Calculated properties

Crystal, Symmetry, System, Functional, Volume [Å³ per atom]
NbVO5, Cc, +1% uniaxial strain along [010], PBEsol, 11.2
Hf3WCo2Ge3, Amm2, -, HSE06, 15.6
Pt2NiAg3, C2/m, -, r2SCAN+rVV10, 15.1
Nb4IrRhAl6, P-3m1, -, PET-OMAD-S (machine-learned potential), 15.3